Computed values

HSE06 predicts that GeHgRb₂Se₄ (space group I4̄2m) has a calculated smallest direct gap of 2.649 eV and a hole mass (harmonic mean over directions) of 0.742 m_e.
HSEsol+SOC gives the (100) surface of GaAlSb2 (space group Pmn21) (17.3 Å film) a calculated smallest direct gap of 1.338 eV.